hydroxylated α-cristobalite SiO₂(101) (single silanols, 4.9 OH/nm²), band of the Si-O stretch of O bonded to In and Si (one mode per cell) at the reacting site before the step In-O-H* + HfCl4 → In-O-HfCl3* + HCl (earlier: InMe3 binds at O-H and loses Me as CH4, then H2O replaces the grafted group's Me with OH, releasing CH4 (twice)), lateral cell size 1.6 nm² / rev-vdW-DF2 (remark: such values missed their lab check in r2SCAN+rVV10) / harmonic wavenumber 1008 cm-1
β-Si3N4(0001) with 6.0 NH2 and 6.0 NH per nm², band of the N-H stretch of hydrogen-bonded NH2 bonded to Si (the lower in wavenumber of 2 such; one mode per cell) at the reacting site before the step N-Hf(NH2)(NMe2)2* + NH3 → N-Hf(NH2)2(NMe2)* + HNMe2 (earlier: Hf(NMe2)4 binds at N-H and loses NMe2 as HNMe2, then NH3 replaces the grafted group's NMe2 with NH2, releasing HNMe2), 1.5 nm² cell / r2SCAN+rVV10 (remark: such values missed their lab check in r2SCAN+rVV10) / harmonic wavenumber 3293 cm-1 / harmonic wavenumber with D in place of H 2395 cm-1
(111) face of silicon with one OH grafted onto each outermost silicon atom, band of the Si-O stretch of OH bonded to Si (4 modes per cell) at the reacting site after the step O-H* + SiMe3(NMe2) → O-SiMe3* + HNMe2, lateral cell size 1.2 nm² / r2SCAN+rVV10 (remark: an idealized termination; the product may have lower forms) / harmonic wavenumber (intensity-weighted mean) 816 cm-1 / harmonic wavenumber with D in place of H 822 cm-1